Simulation summary

| compound | symmetry | system | theory | result |
|---|---|---|---|---|
| CuWO3 | R-3c | - | DFT (r2SCAN) | theoretical density 9.21 g cm⁻³; energy above the convex hull of competing phases 266 meV per atom; cohesive energy 5.66 eV atom⁻¹; Fermi-level density of states 0.30 per eV per atom |
| Th2Sc | I4/mmm | - | DFT (r2SCAN) | theoretical density 9.40 g cm⁻³; cohesive energy 5.25 eV atom⁻¹; Fermi-level density of states 1.193 per eV per atom |
| GeTe2 (germanium ditelluride) | I-42d | - | r²SCAN+rVV10 | theoretical density 5.36 g cm⁻³; cohesive energy 3.04 eV atom⁻¹ |
| Cd2Sb2O7 (cadmium pyroantimonate) | P3121 | - | DFT (r2SCAN) | theoretical density 7.04 g cm⁻³; energy above the convex hull of competing phases 13 meV per atom; cohesive energy 3.96 eV atom⁻¹ |
| Sc4MnCo6Si | P-3m1 | - | r²SCAN+rVV10 | theoretical density 6.38 g cm⁻³; cohesive energy 4.90 eV atom⁻¹ |
| GeSiO4 | P-421m | - | DFT (r2SCAN) | theoretical density 5.35 g cm⁻³; energy above the convex hull of competing phases 91 meV per atom; cohesive energy 5.65 eV atom⁻¹ |
| U4Co4GaAl | Pmmm | - | DFT (r2SCAN) | theoretical density 12.63 g cm⁻³; energy above the convex hull of competing phases 100 meV per atom; cohesive energy 4.87 eV atom⁻¹; Fermi-level density of states 0.98 per eV per atom |
| Nb2O3 (niobium(III) oxide) | R-3 | - | DFT (r2SCAN) | theoretical density 5.69 g cm⁻³; cohesive energy 6.86 eV atom⁻¹ |
| InTiO | P321 | - | DFT (r2SCAN) | theoretical density 6.11 g cm⁻³; energy above the convex hull of competing phases 163 meV per atom; cohesive energy 5.01 eV atom⁻¹; Fermi-level density of states 0.48 per eV per atom |
| Ga5RuO4 | C2/m | - | DFT (r2SCAN) | theoretical density 7.14 g cm⁻³; energy above the convex hull of competing phases 89 meV per atom; cohesive energy 4.63 eV atom⁻¹; Fermi-level density of states 0.08 per eV per atom |
| Co2Mn3SiO10(OH)2 | P2/m | - | r²SCAN+rVV10 | theoretical density 5.26 g cm⁻³; energy above the convex hull of competing phases 57 meV per atom; cohesive energy 5.05 eV atom⁻¹ |
| AcScHfO5 | Fdd2 | - | DFT (r2SCAN) | theoretical density 7.85 g cm⁻³; cohesive energy 7.29 eV atom⁻¹ |
| Cr2RuS5 | Cm | - | r²SCAN+rVV10 | theoretical density 4.67 g cm⁻³; energy above the convex hull of competing phases 91 meV per atom; cohesive energy 4.54 eV atom⁻¹ |
| Ba6AuScAl2Ta2O18 | Immm | - | DFT (r2SCAN) | theoretical density 7.47 g cm⁻³; energy above the convex hull of competing phases 51 meV per atom; cohesive energy 6.08 eV atom⁻¹ |
| SrZrSi | Pmmn | - | DFT (r2SCAN) | theoretical density 4.03 g cm⁻³; energy above the convex hull of competing phases 56 meV per atom; cohesive energy 4.66 eV atom⁻¹; Fermi-level density of states 0.25 per eV per atom |
| AlTiTaN4 | Pmma | - | DFT (r2SCAN) | theoretical density 6.80 g cm⁻³; energy above the convex hull of competing phases 101 meV per atom; cohesive energy 6.47 eV atom⁻¹; Fermi-level density of states 0.08 per eV per atom |
| Ca2SnPF3 | P-3m1 | - | DFT (r2SCAN) | theoretical density 3.76 g cm⁻³; energy above the convex hull of competing phases 15 meV per atom; cohesive energy 4.85 eV atom⁻¹ |
| Mg5B4 | P-3m1 | - | DFT (r2SCAN) | theoretical density 2.22 g cm⁻³; energy above the convex hull of competing phases 15 meV per atom |
| La2SbO5 | P-1 | - | r²SCAN+rVV10 | theoretical density 6.39 g cm⁻³; energy above the convex hull of competing phases 77 meV per atom |
| La3YO6 | C2/m | - | DFT (r2SCAN) | theoretical density 6.20 g cm⁻³; energy above the convex hull of competing phases 30 meV per atom; cohesive energy 6.99 eV atom⁻¹ |
| V5Te4 | C2/m | - | r²SCAN+rVV10 | theoretical density 6.53 g cm⁻³; energy above the convex hull of competing phases 12 meV per atom; cohesive energy 4.38 eV atom⁻¹; Fermi-level density of states 0.03 per eV per atom |
| BaLaV2O6 | P42/mmc | - | r²SCAN+U | theoretical density 6.49 g cm⁻³; energy above the convex hull of competing phases 17 meV per atom |
| Ga2SiO3 | P21 | - | DFT (r2SCAN) | theoretical density 4.15 g cm⁻³; energy above the convex hull of competing phases 63 meV per atom; cohesive energy 5.18 eV atom⁻¹; Fermi-level density of states 0.07 per eV per atom |
| CoGeNS2 | P-3 | - | r²SCAN+rVV10 | theoretical density 5.17 g cm⁻³; energy above the convex hull of competing phases 167 meV per atom; cohesive energy 4.25 eV atom⁻¹ |
| MgCoS2 | Cm | - | r²SCAN+rVV10 | theoretical density 3.49 g cm⁻³; energy above the convex hull of competing phases 23 meV per atom; cohesive energy 4.31 eV atom⁻¹; Fermi-level density of states 0.07 per eV per atom |
| Mn2Ir3O8 | P4332 | - | r²SCAN+U | theoretical density 8.44 g cm⁻³; Fermi-level density of states 0.279 per eV per atom |
| BiNbSbSe6 | P1 | - | r²SCAN+rVV10 | theoretical density 6.18 g cm⁻³; energy above the convex hull of competing phases 51 meV per atom; cohesive energy 3.65 eV atom⁻¹; Fermi-level density of states 0.15 per eV per atom |
| TaNb3Mn8Sn4 | Pm-3m | - | DFT (PBEsol) | theoretical density 10.04 g cm⁻³; energy above the convex hull of competing phases 102 meV per atom; Fermi-level density of states 0.81 per eV per atom |
| MgSbTe3 | P-3m1 | spin polarisation off | r²SCAN+rVV10 | theoretical density 5.62 g cm⁻³; cohesive energy 2.86 eV atom⁻¹ |
| NbFeB2 | Pnma | - | DFT (PBEsol) | theoretical density 7.46 g cm⁻³; energy above the convex hull of competing phases 11 meV per atom; Fermi-level density of states 0.41 per eV per atom |
| Ba2Sm2Fe4O11 | P4/mmm | - | DFT (r2SCAN) | theoretical density 6.75 g cm⁻³; energy above the convex hull of competing phases 40 meV per atom |
| RhNb2O7 | C2/c | - | r²SCAN+rVV10 | theoretical density 5.86 g cm⁻³; energy above the convex hull of competing phases 48 meV per atom; cohesive energy 6.24 eV atom⁻¹; Fermi-level density of states 0.07 per eV per atom |